According to PET-OMAD-S (machine-learned potential), Ag$_{2}$BrCl$_{3}$Na$_{2}$ [Pmm2] ((001) in-plane biaxial strain of +2.4%) has an energy difference ΔE with respect to the unstrained lattice of 4.079 meV/atom and a mean in-plane normal stress in the tension-positive convention of 1.219 GPa.

At the DFT-LDA level, cubic HfO$_{3}$Sr [Pm$\bar{3}$m] shows a calculated VBM–CBM gap of 3.64 eV. In the lab, it shows a band gap of 6.1 eV (cubic perovskite).